DFT results

the 180° domain wall on (010) in polar orthorhombic (Pca21) Hf0.625Zr0.375O2, with the tetragonal pattern reversed and the polar layers in register, which is locally Pbca, one random arrangement of 168 sites
functional: HSE06 on r2SCAN+rVV10 geometries
remark: not checked against measurements
E$_{DW}$: -14 mJ/m²

the 180° domain wall on (010) in polar orthorhombic (Pca21) Zr0.821Ce0.179O2, with the tetragonal pattern reversed and the polar layers in register, which is locally Pbca, one random arrangement of 168 sites
functional: PBEsol on r2SCAN+rVV10 geometries
remark: not checked against measurements
E$_{DW}$: -10 mJ/m²